[r²SCAN+U] Li2Mn2(SO4)3 (I-4): net magnetic moment = 0.00 μB per atom
[r2SCAN meta-GGA] Ge1 Pt1 Zr1 (P-62m, hexagonal): net magnetic moment = 0.00 μB per atom
[r2SCAN meta-GGA] Mg4Rh7P6 (Im-3m): net magnetic moment = 0.00 μB per atom
[DFT (PBE)] Cs2BrCl (Cmmm): net magnetic moment = 0.00 μB per atom
[r2SCAN meta-GGA] Sr2ZrTiO6 (P21/c): net magnetic moment = 0.00 μB per atom
[r2SCAN meta-GGA] As1 Na1 O6 Ru1 (C2, monoclinic): net magnetic moment = 0.00 μB per atom
[HSEsol] cubic TlCdF3: net magnetic moment = 0.00 μB per atom
[r²SCAN+U+rVV10] Cs2NbVBr6 (Pmma): net magnetic moment = 0.00 μB per atom
[r2SCAN meta-GGA] Li1 Mo3 Se3 (Pmna, orthorhombic): net magnetic moment = 0.00 μB per atom
[DFT (PBE)] ThCr2Si2-type SrCo2Si2 (I4/mmm, tetragonal): net magnetic moment = 0.00 μB per atom
[r²SCAN+U] Cd1 Ni2 O4 (I41/amd, tetragonal): net magnetic moment = 0.29 μB per atom
[r2SCAN meta-GGA] Li2 S1 Se3 Ta2 (P3m1, trigonal): net magnetic moment = 0.00 μB per atom
[DFT (PBE)] NaMnO4 (C2/m): net magnetic moment = 0.00 μB per atom
[r2SCAN meta-GGA] Ca1 H5 Ir1 Sr1 (P4/nmm, tetragonal): net magnetic moment = 0.00 μB per atom
[r²SCAN+rVV10] Ag1 Ba1 In1 P2 (I-4m2, tetragonal): net magnetic moment = 0.00 μB per atom
[optB86b-vdW] F1 N1 Si1 (Pmn21, orthorhombic): net magnetic moment = 0.00 μB per atom
[r²SCAN+U] Ca1 F6 Fe1 (P42/mcm, tetragonal): net magnetic moment = 0.00 μB per atom
[r2SCAN meta-GGA] Au3 Bi1 Li1 Pb3 (P63mc, hexagonal): net magnetic moment = 0.00 μB per atom
[r²SCAN+rVV10] Fe2 Mn1 Sb2 V1 (P-4m2, tetragonal): net magnetic moment = 0.33 μB per atom
[r2SCAN meta-GGA] TaW4Ge4 (I4/m): net magnetic moment = 0.00 μB per atom
[DFT (PBE)] Sr2LuRuO6 (P21/c): net magnetic moment = 0.00 μB per atom
[DFT (PBE)] CsPdPS4 (I4/mcm): net magnetic moment = 0.00 μB per atom
[r2SCAN meta-GGA] Li2 O2 (Pnnm, orthorhombic): net magnetic moment = 0.00 μB per atom
[r²SCAN+rVV10] Ba1 Br6 Ca2 (P-31m, trigonal): net magnetic moment = 0.00 μB per atom
[r2SCAN meta-GGA] LiAlS2 (R32): net magnetic moment = 0.00 μB per atom
[r²SCAN+U] Al2 Ni2 O5 (C2/m, monoclinic): net magnetic moment = 0.00 μB per atom
[r2SCAN meta-GGA] Ga1 Pt2 Ti1 (P63/mmc, hexagonal): net magnetic moment = 0.00 μB per atom
[r²SCAN+D4] CH3PCl3 (P1, triclinic): net magnetic moment = 0.00 μB per atom
[DFT (PBE)] Cl2 Ni1 (I212121, orthorhombic): net magnetic moment = 0.00 μB per atom
[r2SCAN meta-GGA] AuNbSe2 (P63/mmc): net magnetic moment = 0.00 μB per atom
[r²SCAN+rVV10] ZrVCrTl (F-43m): net magnetic moment = 0.00 μB per atom
[r²SCAN+U+rVV10] K1 Mn1 O2 (C2/m, monoclinic): net magnetic moment = 0.00 μB per atom